Simulation summary

Task: estimate the hybrid DFT (HSE06) result for Si5GeSn4 (No. 160) (under 4 GPa).
Answer: atomic volume 24.6 Å^3/atom

Q: What does PET-MAD-S 1.6 (machine-learned potential) give for Cs2HgSe (No. 225)?
A: The frequency of the lowest Γ-point optical mode (negative values denote imaginary frequencies) is 36.41 1/cm.